Formula  Space group  System  Theory  Remark  Result
a-InZnO (In:Zn = 1:3)  -  In atom (neighbours O at 2.09, 2.12, 2.14, 2.19 and 2.23 Å; nearest metal Zn at 2.98 Å; 2.37 Å from the defect) at an O vacancy holding one H (charge 0; as H on metal; the missing O was bonded to 2 In and 2 Zn; nearest metals Zn at 2.0 Å, In at 2.1 Å, In at 2.4 Å, Zn at 3.0 Å and Zn at 3.1 Å)  LAK on r2SCAN geometries  not checked against measurements; a learned potential made the glass; the isotropic part lacks core polarization; this form is never the stable one in HSE06  isotropic part of the ¹¹⁵In hyperfine tensor -20.8 MHz; smallest-magnitude principal value of the ¹¹⁵In hyperfine tensor -20.3 MHz; middle eigenvalue of the In-115 hyperfine matrix (ordered by magnitude) -20.5 MHz; principal value of A(¹¹⁵In) with the largest magnitude -21.7 MHz
GaAs  F-43m  slip by 1/2[1-10] on (111), in the shuffle set, with 2×10²⁰ free holes per cm³  HSE06 on r2SCAN geometries  not checked against measurements; the cell has little or no gap  γus (normal and lateral relaxation) 1247 mJ/m²